{"formula": "TaNb2C3", "sg": "C2/m, No. 12", "case": "C2/m-ordered", "xc": "PET-OMat-S (machine-learned potential)", "bulk modulus [GPa]": 295}